At the DFT (r2SCAN) level, LiLa2NbO6 [P21/c] (+1% biaxial strain in the (001) plane, other dimensions held) shows a static dielectric constant κ of 37.9.
According to DFT (r2SCAN), GaNbO₄ [C2/m, No. 12] (biaxially strained by -0.75% in the (001) plane) has a static dielectric constant κ of 14.4.
At the DFT (r2SCAN) level, CdGa₄P₄Se [R3m, No. 160] shows a static dielectric constant κ of 11.5.
At the DFT (PBEsol) level, TaIrGe [F4̄3m, No. 216] shows a static dielectric constant κ of 25.8.
According to DFT (PBEsol), RbK₄AuBi₂ [R3̄m, No. 166] (remark: doubtful) has a static dielectric constant κ of 16.6.
According to DFT (PBEsol), HfSnGe₂O₈ [C2/m, No. 12] has a static dielectric constant κ of 17.2.
According to DFT (r2SCAN), LaPtSbO₆ [P312, No. 149] (under biaxial strain of +1.6% in the (0001) plane, other dimensions fixed) has a static dielectric constant κ of 14.3.
According to DFT (r2SCAN), Rb₃YCl₆ [R3̄, No. 148] has a static dielectric constant κ of 5.8.
Experiment gives ZnS (F-43m) a static permittivity of 8.3 (sphalerite, mineral). At the DFT (r2SCAN) level, zincblende ZnS [F4̄3m, No. 216] shows a static dielectric constant κ of 8.5.
According to DFT (PBEsol), Sc₂S₂Te [Immm, No. 71] (biaxially strained by +4.5% in the (100) plane) (remark: doubtful) has a static dielectric constant κ of 25.1.
According to DFT (PBEsol), Ca₂OsO₆ [P3̄, No. 147] (remark: doubtful) has a static dielectric constant κ of 33.4.
When unstrained Ba(Zn0.5W0.5)O3 (alloy, Fm-3m) is measured, the static permittivity is 29 (ceramic, microwave frequency). At the DFT (PBEsol) level, Ba₂ZnWO₆ [I4/mmm, No. 139] (constrained to the Sr₂ZnWO₆ lattice) shows a static dielectric constant κ of 24.2.
At the DFT (r2SCAN) level, LiHgBiF₆ [P3, No. 143] (remark: doubtful: two programs disagree under PBEsol) shows a static dielectric constant κ of 35.6.
At the DFT (LDA) level, AlSiCN [P3m1, No. 156] (biaxially strained by +1.2% in the (0001) plane) shows a static dielectric constant κ of 10.0.
In the lab, LiVO3 (C2/c) shows a static permittivity of 20 (single crystal, along c). At the DFT (r2SCAN) level, LiVO3 [Cm] shows a static dielectric constant κ of 5.3.
According to DFT (PBEsol), Ca₂Al₄Se₃S₅ [P1, No. 1] has a static dielectric constant κ of 11.3.
According to DFT (r2SCAN), LiIBr₂ [P6₃/mmc, No. 194] (remark: doubtful) has a static dielectric constant κ of 14.4.
According to DFT (r2SCAN), SiGe3N4O2 [P1] has a static dielectric constant κ of 7.4.
At the r2SCAN+D3(BJ)-ATM level, CaBr₂ [Fm3̄m, No. 225] shows a static dielectric constant κ of 10.1.
At the DFT (PBEsol) level, Na₂BiSbSe₄ [P2/m, No. 10] (remark: doubtful) shows a static dielectric constant κ of 51.2.
According to r2SCAN+D3(BJ), Be2SeTe [I-42d] (+2.25% biaxial strain in the (100) plane) has a static dielectric constant κ of 8.1.
At the DFT (r2SCAN) level, Ba₂Se₃ [Cmc2₁, No. 36] shows a static dielectric constant κ of 21.3.
According to DFT (r2SCAN), LiLa2CuO2S2 [P-4m2] (+1.6% biaxial strain in the (100) plane, other dimensions held) has a static dielectric constant κ of 21.6.
According to DFT (PBEsol), Ba₄As₂HBr [R3̄m, No. 166] (biaxially strained by +1.5% in the (0001) plane) (remark: doubtful) has a static dielectric constant κ of 19.6.
According to DFT (r2SCAN), NaScTi₂O₆ [R3, No. 146] has a static dielectric constant κ of 31.0.
When unstrained AgGaS2 (chalcopyrite, I-42d) is measured, the static permittivity is 8.37. According to DFT (r2SCAN), chalcopyrite AgGaS₂ (uniaxial [001] strain of -1.5%) has a static dielectric constant κ of 9.0.
At the DFT (r2SCAN) level, Na₃LiH₄S₄ [P1, No. 1] (constrained to the Na₃LiH₄Se₄ lattice) shows a static dielectric constant κ of 5.3.
At the DFT (r2SCAN) level, CsICl2 [R-3m] shows a static dielectric constant κ of 7.7.
According to DFT (PBEsol), Y3Tl3S3TeSe2 [Cm] has a static dielectric constant κ of 23.5.
At the r2SCAN+D3(BJ) level, K2SrSnS4 [I-42m] shows a static dielectric constant κ of 8.9.
At the DFT (r2SCAN) level, SrBO₃ [P1, No. 1] shows a static dielectric constant κ of 7.0.
According to DFT (PBEsol), CaAl₂Se₄ [I4̄, No. 82] has a static dielectric constant κ of 11.2.